Calculated properties

1. aluminium antimonide (AlSb) in F-43m, (1 1 0) surface, 19.7 Å slab model cleaved across an interlayer gap of 2.18 Å, relaxed with (1×1) periodicity, each face ending in Al and Sb, Al atom 2.34 Å deeper than the atom nearest the vacuum: DFT (r2SCAN) outward relaxation relative to the bulk-terminated position 0.09 Å, in-plane displacement from the bulk position 0.04 Å, q_Bader 1.70 e, nearest Al–Sb separation 2.683 Å